Computed values

amorphous SiO2 with 4.1 OH per nm², reaction O-H* + RuCp2 → O-Ru(C5H5)* + CpH (RuCp2 = bis(cyclopentadienyl)ruthenium) at a full inhibitor layer of acetic acid (bound by AcOH + OH* → C2H3O2* + H2O; 3.4 per nm²), 1.45 nm² cell, gas at 10 Pa by transition-state theory on rev-vdW-DF2//r²SCAN+rVV10 (remark: not checked against measurements; an unconfirmed saddle; one patch of a glass that a learned potential made; the separated products may be too high; the slab has a lower form; with estimated vibrations) → log10 of the net rate per site in s⁻¹, ignoring competing reactions (150 °C) -32.8, log10 of the net rate per site in s⁻¹, ignoring competing reactions (250 °C) -26.7, log10 of the net rate per site in s⁻¹, ignoring competing reactions (350 °C) -22.5